formula, space group, functional, result
Ba4SiGeO8, "Pmn21, orthorhombic", r2SCAN+D3(BJ), volume 16.2 Å³/atom
CsK2InCl4, P2/m, PBEsol, formation energy -1.68 eV/atom